Task: estimate the PBE0-D3(BJ)//ωB97X-D3(BJ) result for the gas-phase dissociative electron attachment e⁻ + NbEtCl4 → NbCl4⁻ + C2H5 (remark: not checked against measurements).
Answer: thermochemical threshold energy at 0 K -1.04 eV

Task: estimate the PBE0-D3(BJ) result for the gas-phase reaction NiCl2(AsH3) → NiCl2 + AsH3.
Answer: Ni-As distance to the leaving ligand in the reactant 2.432 Å, total Wiberg-Mayer bond order to the leaving ligand 0.40, relaxed force constant of the bond that breaks 74 N/m, Bader charge on the leaving ligand in the reactant 0.24 e and electronic dissociation energy to unrelaxed fragments 90 kJ/mol

Task: estimate the DD-r²SCAN result for Tc on In's site in bixbyite In2O3 (Ia-3) (in its lowest form at each charge) (remark: the supercell may bias an open shell's anisotropy; not checked against measurements).
Answer: slope of the formation energy with tensile biaxial strain in the (001) plane (charge +3, Fermi level at the valence band top, minimum over orientations) -35 meV/%, slope of the formation energy with tensile biaxial strain in the (001) plane (charge +3, Fermi level at the valence band top, maximum over orientations) 3 meV/%, slope of the formation energy with tensile strain under uniaxial stress along [110] (charge +3, Fermi level at the valence band top, minimum over orientations) -21 meV/% and slope of the formation energy with tensile strain under uniaxial stress along [110] (charge +3, Fermi level at the valence band top, maximum over orientations) 1 meV/%

Q: What does r²SCAN+rVV10//rev-vdW-DF2 give for the reaction NbF5* → NbF4* + F* on Si-terminated NbSi2(10-12) (remark: this method puts whole depositions too far uphill)?
A: The reaction energy (each species adsorbed separately) is -0.67 eV.

Task: estimate the transition-state theory on ωB97M-V//r²SCAN+rVV10 result for the reaction O-H* + HfI4 → O-HfI3* + HI at a full inhibitor layer of (dimethylamino)trimethylsilane (bound by SiMe3(NMe2) + H* → SiC3H9* + C2H7N; 2.8 per nm²) on non-crystalline SiO2 with 4.1 surface OH groups per square nanometer (supercell area 1.45 nm², p_gas = 10 Pa) (remark: not checked against measurements; an unconfirmed saddle; one patch of a glass that a learned potential made; the slab has a lower form; with estimated vibrations).
Answer: Arrhenius activation energy of the reaction from the adsorbed state (250 °C) 1.70 eV, log10 of the rate constant of the reaction from the adsorbed state in s⁻¹ (250 °C) -3.4, log10 of the reverse rate constant in s⁻¹ (250 °C) 7.3 and log10 of the reaction probability per collision (250 °C) -16.9

Q: What does ωB97X-D3(BJ) give for gaseous InF2(NH2)⁻ (doublet, anion of: amidodifluoroindium)?
A: The zero-point energy is 0.736 eV, the lowest harmonic wavenumber is 98 cm-1 and the highest harmonic wavenumber is 3573 cm-1.

Q: What does r²SCAN-D4//ωB97X-D3(BJ) give for the gas-phase dissociative ionization e⁻ + InMe2(StBu) → InMe(StBu)⁺ + CH3 + 2 e⁻ (remark: not checked against measurements)?
A: The thermochemical threshold energy at 0 K is 8.50 eV.

Q: What does HSE06 at r²SCAN's lattice give for the H_{i}–V_{O} pair in disilicon dinitride oxide (#36) (charge +1, Cs symmetry, local vibrational mode: the highest of 2) (remark: the H fills the vacancy; rough, as the stretch pulls hard on its neighbours)?
A: The harmonic wavenumber is 1537 cm-1.

Q: What does scalar-relativistic r²SCAN give for an isolated neutral P–Ba atom pair (lowest electronic state found, positive when Ba carries the partial positive charge)?
A: The dipole moment (2 Å apart) is 5.28 D, the dipole moment (2.2 Å apart) is 7.26 D and the dipole moment (2.4 Å apart) is 8.98 D.

Q: What does RPBE//rev-vdW-DF2 give for SiCl3 adspecies on the Si-terminated (011) surface of PtSi (cell axes b < a < c) (remark: the same calculation in rev-vdW-DF2 missed its lab check)?
A: The formation energy (against HCl(g), SiH4(g) and H2(g)) is -2.57 eV.

Task: estimate the LC-ωPBE-D3(BJ)/SMD//B3LYP-D4 result for the aqueous cleavage of the Ti-N bond of Ti(OH)3-NHTi(OH)3 (a cluster model of the oxidised surface of a nitride of Ti) by HF2⁻ (3 further explicit waters, etchant at 1 mol/L, a path on which the metal first binds the new group) (remark: this method missed its lab check; the metal has fewer neighbors than in many solids, so may react far more easily than its film; the metal may hold too few waters; ωB97M-V's barriers on metals are below measured ones; forms with a further bridge, which can be much lower, were left out).
Answer: Gibbs energy barrier at 25 °C (largest rise from the reactants or any minimum reached first) 43.9 kJ/mol and log10 of the Eyring rate per bond in s⁻¹ (25 °C, 1 mol/L of etchant) 5.1

Task: estimate the RPBE//rev-vdW-DF2 result for SiBrCl3* → SiBrCl2* + Cl* on Si-terminated TiSi(210) (b < c < a) (remark: the reactant is unbound in this method, so this means little).
Answer: activation barrier from the adsorbed reactant 0.58 eV

Task: estimate the LAK on r²SCAN geometries result for a Zn atom (neighbours O at 1.91, 1.92 and 2.09 Å; nearest metal Zn at 2.92 Å; 1.76 Å from the defect) at an O vacancy (charge +1; the missing O was bonded to 1 Ga and 3 Zn; nearest metals Zn at 1.8 Å, Zn at 1.8 Å, Zn at 2.1 Å, Ga at 2.7 Å and In at 3.5 Å) in amorphous In-Ga-Zn-O (In:Ga:Zn = 1:2:1) (remark: a learned potential made the glass; it may ionize in a larger cell; this form is never the stable one in HSE06).
Answer: net s spin on the atom (in its PAW sphere) 0.046 electrons, net p spin on the atom (in its PAW sphere) 0.044 electrons and net d spin on the atom (in its PAW sphere) 0.005 electrons

Q: What does RPBE give for substitutional H (H_Al) in the off-centre configuration in zirconium trialuminide (#139) (Wyckoff position 4e (Al), D0_23 phase) (remark: not checked against measurements)?
A: The formation energy relative to that of H's most stable site (extreme Al-rich limit, where a native defect costs no energy) is 1.53 eV, the formation energy relative to that of H's most stable site (extreme Zr-rich limit, where a native defect costs no energy) is 0.63 eV and the formation energy relative to that of H's most stable site (chemical potentials midway between their two extremes) is 1.04 eV.

Task: estimate the ωB97M-V//ωB97X-D3(BJ) result for the gas-phase dissociation W(CO)4(CNMe)⁻ → W(CO)3(CNMe)⁻ + CO (CNMe: methyl isocyanide) (remark: not checked against measurements).
Answer: dissociation energy at 0 K 1.97 eV

Q: What does r²SCAN + T-matrix give for H_{i} in cubic boron nitride (charge-neutral, 1 unpaired spin) (remark: not checked against measurements; leaves out scattering by the defect's spin or reorientation)?
A: The resonant phonon-scattering frequency is 12 THz.